First-principles data

| crystal | system | functional | remark | longitudinal sound speed along c at open circuit [km/s] |
|---|---|---|---|---|
| Be and Sn co-doped wurtzite AlN (16.7% and 16.7% of cation sites, respectively) | stress-free, one quasi-random Al32Be8Sn8N48 cell | HSE06 | - | 9.34 |
| Li and Ta co-doped wurtzite GaN (12.5% and 12.5% of cation sites, respectively) | stress-free, one quasi-random Ga36Li6Ta6N48 cell | HSE06 | not checked against measurements | 5.80 |
| w-Al0.75Sc0.25N:Lu with Lu at 2.08% of cation sites | stress-free, one quasi-random Al35Sc12LuN48 cell | HSE06 | - | 9.04 |
| Zn and Si co-doped wurtzite AlN (16.7% and 16.7% of cation sites, respectively) | (0001) film at +2% biaxial strain, one quasi-random Al32Zn8Si8N48 cell | LDA | not checked against measurements | 9.77 |
| wurtzite GaN with Li on 2.08% of the cation sites and Hf on 4.17% of the cation sites | stress-free, one quasi-random Ga45Hf2LiN48 cell | LDA | not checked against measurements | 7.65 |
| (C, O)-codoped wurtzite Al0.67Sc0.33N (2.08% and 2.08% of anion sites, respectively) | stress-free, one quasi-random Al32Sc16CN46O cell | r²SCAN+rVV10 | - | 8.82 |
| w-GaN:Sb with Sb at 4.17% of cation sites | stress-free, one quasi-random Ga46Sb2N48 cell | PBEsol | not checked against measurements | 7.47 |
| wurtzite Al0.67Sc0.33N co-doped with Hf on 4.17% of cation sites and C on 4.17% of anion sites | stress-free, one quasi-random Al30Sc16Hf2C2N46 cell | HSE06 | - | 8.19 |
| w-AlN:Lu with Lu at 4.17% of cation sites | stress-free, one quasi-random Al46Lu2N48 cell | r²SCAN+rVV10 | - | 10.23 |
| w-ZnO:Sr with Sr at 8.33% of cation sites | stress-free, one quasi-random Zn44Sr4O48 cell | r²SCAN+rVV10 | not checked against measurements | 6.15 |
| Zn and W co-doped wurtzite AlN (6.25% and 2.08% of cation sites, respectively) | stress-free, one quasi-random Al44Zn3WN48 cell | PBEsol | - | 9.79 |
| Mg and Si co-doped wurtzite Al0.67Sc0.33N (4.17% and 4.17% of cation sites, respectively) | stress-free, one quasi-random Al28Sc16Si2Mg2N48 cell | LDA | - | 8.44 |